First-principles data

Calculations on CaMo<sub>2</sub>O<sub>4</sub> (space group I4<sub>1</sub>/amd, #141) (+3.6% uniaxial strain along [100], other dimensions held) with HSE06 hybrid DFT (remark: without LO-TO splitting) yield a highest zone-center phonon frequency of 573 cm-1.

Calculations on SiTiZr (space group I4/mmm, #139) with v2-sregTM yield a density of states within about 0.2 eV of the Fermi level of 0.953 states/eV per atom.